First-principles data

LDA gives L10 AgPd a cell volume per atom of 15 Å3/atom.